1. gas-phase electron-impact dissociative ionization SiFBr + e⁻ → Br⁺ + SiF + 2e⁻: r²SCAN-D4//ωB97X-D3(BJ) (remark: not checked against measurements) thermochemical threshold at 0 K 15.79 eV
2. dissociative electron attachment to gas-phase SiHClI yielding I⁻ and SiHCl: r²SCAN-D4//ωB97X-D3(BJ) (remark: not checked against measurements) thermochemical threshold at 0 K -0.75 eV
3. gas-phase dissociative electron attachment e⁻ + Zn(SiMe3)2 → Zn(SiMe3) + SiMe3⁻: ωB97M-V//ωB97X-D3(BJ) (remark: not checked against measurements) thermochemical threshold at 0 K 1.85 eV
4. dissociative electron attachment to gas-phase MnOF₂ yielding O⁻ and MnF₂: r²SCAN-D4//ωB97X-D3(BJ) (remark: not checked against measurements; the double hybrid and the other functionals disagree) thermochemical threshold at 0 K 2.03 eV
5. the gas-phase dissociative electron attachment e⁻ + HiPr-amd → (CH3)2CHNHC(CH3)NC(CH3)2⁻ + H, parent molecule: N,N'-diisopropylacetamidine: r²SCAN-D4//ωB97X-D3(BJ) (remark: not checked against measurements) thermochemical threshold at 0 K 3.47 eV
6. gas-phase electron-impact dissociative ionization B(GeH₃)Cl₂ + e⁻ → Cl⁺ + B(GeH₃)Cl + 2e⁻: CCSD(T)//ωB97X-D3(BJ) (remark: not checked against measurements) thermochemical threshold at 0 K 17.95 eV
7. gas-phase ion-pair formation e⁻ + GeH(NMe2) → GeH⁺ + NMe2⁻ + e⁻: ωB97M-V//ωB97X-D3(BJ) (remark: not checked against measurements) thermochemical threshold at 0 K 10.48 eV
8. gas-phase dissociative ionization e⁻ + Hf(NMe2)3(OEt) → Hf(NMe2)2(OEt) + NMe2⁺ + 2 e⁻: B2GP-PLYP-D3(BJ)//ωB97X-D3(BJ) (remark: not checked against measurements; a ground state's spin is unsure; the ion is taken intact, though it has a lower isomer) thermochemical threshold at 0 K 12.96 eV
9. the gas-phase dissociative ionization e⁻ + GeFI2 → GeI2⁺ + F + 2 e⁻: ωB97M-V//ωB97X-D3(BJ) (remark: not checked against measurements) thermochemical threshold at 0 K 12.41 eV
10. the gas-phase dissociative electron attachment e⁻ + RhCp(CO)(PMe3) → RhCp(PMe3)⁻ + CO: B2GP-PLYP-D3(BJ)//ωB97X-D3(BJ) (remark: not checked against measurements) thermochemical threshold at 0 K 2.00 eV
11. gas-phase dissociative electron attachment e⁻ + ZrCpH2 → ZrH2 + Cp⁻: r²SCAN-D4//ωB97X-D3(BJ) (remark: not checked against measurements) thermochemical threshold at 0 K 2.77 eV
12. Cl⁻ + SbCl₄⁺ ion-pair channel of gas-phase SbCl₅ under electron impact: r²SCAN-D4//ωB97X-D3(BJ) (remark: not checked against measurements) thermochemical threshold at 0 K 7.11 eV
13. gas-phase dissociative ionization e⁻ + AlHPh → AlPh⁺ + H + 2 e⁻: ωB97M-V//ωB97X-D3(BJ) (remark: not checked against measurements) thermochemical threshold at 0 K 9.40 eV
14. the gas-phase ion-pair formation e⁻ + Al(iPr)Cl → Al(iPr)⁺ + Cl⁻ + e⁻: r²SCAN-D4//ωB97X-D3(BJ) (remark: not checked against measurements) thermochemical threshold at 0 K 7.44 eV
15. the gas-phase dissociative ionization e⁻ + BH(OMe)2 → BH(OMe) + OCH3⁺ (rearranged) + 2 e⁻: B2GP-PLYP-D3(BJ)//ωB97X-D3(BJ) (remark: not checked against measurements) thermochemical threshold at 0 K 12.96 eV
16. Cl⁻ + Zr(OH)⁺ ion-pair channel of gas-phase ZrCl(OH) under electron impact: B2GP-PLYP-D3(BJ)//ωB97X-D3(BJ) (remark: not checked against measurements; a ground state's spin is unsure) thermochemical threshold at 0 K 7.86 eV
17. Cl-loss channel forming BCl₂(PH₃)⁻ in DEA to gaseous BCl₃(PH₃): B2GP-PLYP-D3(BJ)//ωB97X-D3(BJ) (remark: not checked against measurements) thermochemical threshold at 0 K 3.57 eV
18. gas-phase dissociative electron attachment e⁻ + ZnMeF → ZnMe⁻ + F: CCSD(T)//ωB97X-D3(BJ) (remark: not checked against measurements) thermochemical threshold at 0 K 4.77 eV
19. the gas-phase dissociative ionization e⁻ + Ni(OMe) → Ni + OCH3⁺ (rearranged) + 2 e⁻: PBE0-D3(BJ)//ωB97X-D3(BJ) (remark: not checked against measurements; the double hybrid and the other functionals disagree) thermochemical threshold at 0 K 9.93 eV
20. Br-loss channel forming SiHF⁻ in DEA to gaseous SiHFBr: PBE0-D3(BJ)//ωB97X-D3(BJ) (remark: not checked against measurements) thermochemical threshold at 0 K 2.01 eV
21. gas-phase dissociative electron attachment e⁻ + MoCp(OMe)2 → MoCp(OMe)⁻ + OCH3: r²SCAN-D4//ωB97X-D3(BJ) (remark: not checked against measurements) thermochemical threshold at 0 K 2.83 eV
22. gas-phase dissociative electron attachment e⁻ + AlMe(OEt) → AlMe + OEt⁻: ωB97M-V//ωB97X-D3(BJ) (remark: not checked against measurements) thermochemical threshold at 0 K 1.61 eV
23. Cl-loss channel forming VCl₂(NCO)⁻ in DEA to gaseous VCl₃(NCO): ωB97M-V//ωB97X-D3(BJ) (remark: not checked against measurements; far from the other functionals) thermochemical threshold at 0 K -0.21 eV
24. the gas-phase dissociative electron attachment e⁻ + CF2I → CFI + F⁻: CCSD(T)//ωB97X-D3(BJ) (remark: not checked against measurements) thermochemical threshold at 0 K 0.71 eV
25. gas-phase ion-pair formation e⁻ + InMe3(py) → InMe3⁻ + pyridine⁺ + e⁻, py: pyridine: r²SCAN-D4//ωB97X-D3(BJ) (remark: not checked against measurements) thermochemical threshold at 0 K 9.22 eV
26. dissociative electron attachment to gas-phase CF₃CHFCF₃ yielding F⁻ and CF₃CHCF₃, parent molecule: 1,1,1,2,3,3,3-heptafluoropropane: r²SCAN-D4//ωB97X-D3(BJ) (remark: not checked against measurements) thermochemical threshold at 0 K 1.17 eV
27. gas-phase ion-pair formation e⁻ + InH2(NMe2) → InH(NMe2)⁺ + H⁻ + e⁻: CCSD(T)//ωB97X-D3(BJ) (remark: not checked against measurements) thermochemical threshold at 0 K 8.83 eV
28. gas-phase electron-impact dissociative ionization RuH₂Cl₂ + e⁻ → Cl⁺ + RuH₂Cl + 2e⁻: B2GP-PLYP-D3(BJ)//ωB97X-D3(BJ) (remark: not checked against measurements; a species has a lower, rearranged form) thermochemical threshold at 0 K 16.66 eV
29. gas-phase dissociative ionization e⁻ + BH2Ph → BHPh⁺ + H + 2 e⁻: ωB97M-V//ωB97X-D3(BJ) (remark: not checked against measurements) thermochemical threshold at 0 K 10.91 eV
30. dissociative electron attachment to gas-phase SnH(NH₂)₃ producing SnH(NH₂)₂⁻ and NH₂: B2GP-PLYP-D3(BJ)//ωB97X-D3(BJ) (remark: not checked against measurements) thermochemical threshold at 0 K 1.27 eV
31. the gas-phase dissociative ionization e⁻ + CH2OH → HOCH + H⁺ + 2 e⁻, parent molecule: hydroxymethyl radical: B2GP-PLYP-D3(BJ)//ωB97X-D3(BJ) (remark: not checked against measurements) thermochemical threshold at 0 K 17.12 eV
32. gas-phase dissociative electron attachment e⁻ + GaH3(OMe2) → GaH2(OMe2) + H⁻: ωB97M-V//ωB97X-D3(BJ) (remark: not checked against measurements) thermochemical threshold at 0 K 2.76 eV